Calculated properties

monoclinic Ga6N5P in Cm by PBE => minimum first-shell coordination distance d_min of N 1.965 Å, largest N–ligand distance in the first coordination shell 2.063 Å
orthorhombic SiGeN2F2 in Cmmm, at p = 6 GPa by PBE+D3(BJ) (remark: doubtful) => minimum first-shell coordination distance d_min of N 1.772 Å